First-principles data

| Formula | Case | Functional | Remark | Reduction of the lattice thermal conductivity at 300 K [%] | Added thermal resistivity at 300 K [m K/kW] |
|---|---|---|---|---|---|
| corundum-type Ga2O3 | S_O, direction-averaged, at a neutral defect density of 1e20 cm^-3 | r2SCAN + T-matrix and Boltzmann transport | this method missed its lab check | 10 | 7.1 |
| 4H-SiC | Al_C, 4H, h-site C, charge +4, 1 unpaired electron, Al relaxed away from the site like an interstitial beside a vacancy, defect density 1e20 cm⁻³, without free-carrier scattering, averaged over crystal directions | PBEsol (partly with r2SCAN force constants) + T-matrix and Boltzmann transport | the same calculation in r2SCAN missed its lab check on dopants that give free carriers; the defect's scattering is probably a little low; leaves out scattering by the defect's spin or reorientation; rough, as its electronic state depends on the k-points; sensitive to a small gap between the defect's levels | 72 | 6.2 |